* Ni3Pt13Cu2 in P-31m: r2SCAN shear modulus G 87 GPa, tensile modulus 233 GPa
* Mg3NiSbTe2(11-20) surface in R3m: r2SCAN (remark: on (11−20), with the saddle 0.45 eV below the gas) activation barrier E_a for dissociative adsorption of H2(g) calculated with the r2SCAN functional 0 eV
* Ag3Sb in P6_3/mmc: r2SCAN, harmonic softest optical mode frequency at the Γ point (r2SCAN, negative for an unstable mode) 47 cm⁻¹, r2SCAN maximum zone-center phonon frequency without the nonanalytic correction 141 cm⁻¹, r2SCAN frequency of the softest cell-doubling mode (imaginary shown as negative) 29 cm⁻¹, largest-magnitude imaginary frequency in the r2SCAN phonon spectrum (shown as negative, 0 if none) 0 cm⁻¹, maximum phonon wavenumber at the r2SCAN level 141 cm⁻¹, average phonon frequency (r2SCAN) 83 cm⁻¹
* CdBeS2 in Pna21: r2SCAN+rVV10 magnetic moment per atom 0.00 Bohr magnetons per atom
* BiV3O9 in C2/m: r2SCAN enthalpy of formation -2.27 eV atom⁻¹
* TiAu in Cmcm: r2SCAN magnetic moment per atom 0.00 Bohr magnetons per atom
* Li2Ge(OH)6 in P-3: r2SCAN+rVV10 shear modulus G 28 GPa, tensile modulus 71 GPa
* RhPdAuIn2 in Amm2, (001) surface: r2SCAN+rVV10 surface energy 1.20 J/m2
* CaTiTeO6 in P312: r2SCAN+rVV10 magnetic moment per atom 0.00 Bohr magnetons per atom
* Ca4Y7Bi4NbS8 in P3m1: r2SCAN (remark: the magnetic order is undecided) magnetic moment per atom 0.10 Bohr magnetons per atom
* Rh7AsP3 in I4/mmm: PBEsol computed band gap 0.00 eV
* Fe3RuPd12(221) surface in P4/mmm: r2SCAN work function 4.94 eV
* TbEr3Br6 in P2/m: r2SCAN+rVV10 bulk modulus 18 GPa
* CsTa2Se4 in P-6m2: r2SCAN magnetic moment per atom 0.00 Bohr magnetons per atom
* Fr2Pd3Se4 in Fmmm: HSE06 computed band gap 1.85 eV
* tau-Ti3Ni20B6(111) surface, no spin: r2SCAN work function 4.70 eV